WC predicts that tetragonal CsZnTlCl₄ (I4mm, No. 107) has a computed smallest direct gap of 3.659 eV.